First-principles data

r²SCAN run on Sc12K2Ge3P2S10 (C2/m) finished: mean atomic volume = 21.5 A^3/atom